DFT results

Task: estimate the HSEsol result for substitutional Sn on the Sb site (site 3 of 4) in a sheet of S3Sb4SeTe2 (substitution level 1/16) (remark: doubtful).
Answer: ionization potential 5.4 eV

Q: What does LAK give for a (010) slab of monoclinic Al2GeO7Si in No. 8 (11.8 Å thick)?
A: The ionization potential is 7.5 eV.

Task: estimate the AM05 result for a (100) slab of orthorhombic CdS2SeZn2 in No. 44 (5.9 Å thick).
Answer: ionization potential 5.8 eV

Task: estimate the optB88-vdW result for the (001) surface of PdAs2 in Pa-3 (6.0 Å film).
Answer: ionization potential 5.0 eV

Task: estimate the PBE result for a (001) slab of cubic OSeZr in No. 198 (11.6 Å thick).
Answer: ionization potential 4.5 eV

Q: What does HSEsol give for a (001) slab of orthorhombic zirconia (ZrO2) in No. 62 (19.4 Å thick)?
A: The ionization potential is 7.2 eV.

Q: What does PBE give for a (11-20) slab of rhombohedral CdPbSSe in No. 160 (8.0 Å thick)?
A: The ionization potential is 4.9 eV.

Q: What does HSE06@PBE give for the (11-20) surface of MgZnO2 in P3m1 (6.6 Å film)?
A: The ionization potential is 7.3 eV.

Task: estimate the HSE06 result for a freestanding sheet of monoclinic Hf2S6Ti in No. 12 (1 ML).
Answer: ionization potential 6.7 eV

Q: What does HSEsol give for a (11-20) slab of rhombohedral CdF4Sr in No. 166 (7.9 Å thick)?
A: The ionization potential is 8.2 eV.

Q: What does PBEsol give for a (001) slab of orthorhombic perovskite barium cerate in No. 62 (6.2 Å thick)?
A: The ionization potential is 4.8 eV.

Task: estimate the PBEsol result for a (11-20) slab of rhombohedral C2HfSi in No. 160 (9.8 Å thick).
Answer: ionization potential 3.8 eV